First-principles data

When alpha-ZrS₂O₈ is calculated with r2SCAN+rVV10, the E_form is -2.10 eV/atom. Experimentally, it has a formation enthalpy of -2217.1 kJ/mol (298 K).

When AlBi₃S₆ (Cmc2₁) is calculated with r2SCAN+rVV10, the E_form is -0.62 eV/atom.

When GdLa₂O₃ (P-3m1) is calculated with r²SCAN, the E_form is -3.06 eV/atom.

When Mo₂ScO₆ (P2₁/c) is calculated with r²SCAN, the E_form is -2.58 eV/atom.

When K2Ti12O25 (P1) is calculated with HSE, the E_form is -3.12 eV/atom.

When tetragonal V₅Si₃ is calculated with r²SCAN, the E_form is -0.62 eV/atom. Measurements on V5Si3 (I4/mcm) find a formation enthalpy of -115 kcal/mol (tetragonal, 298 K).

We ran r²SCAN on Zr₂Sc₂O₇ (C2/m) and found that its E_form is -3.62 eV/atom.

When SnIn₂ (C2/m) is calculated with vdW-DF3-opt2, the E_form is 0.01 eV/atom.

We ran r2SCAN+rVV10 on CuEr₃GeS₇ (P6₃) and found that its E_form is -1.69 eV/atom.

When Ag3P11 (Cm) is calculated with HSE, the E_form is -0.08 eV/atom.

When PaZr (Pmmn) is calculated with r²SCAN, the E_form is 0.04 eV/atom.

We ran r²SCAN on TiCo5 (Cmmm) and found that its E_form is -0.10 eV/atom.

We ran HSE on MgCd2Se3 (Imm2) and found that its E_form is -0.98 eV/atom.

We ran HSE on Sr₃GeN₃ (R-3) and found that its E_form is -0.63 eV/atom.

When Cu₂AgCsCl₄ (I222) is calculated with r2SCAN+rVV10, the E_form is -1.04 eV/atom.

We ran GGA-PBEsol on SnSc₃B (Pm-3m) and found that its E_form is -0.64 eV/atom.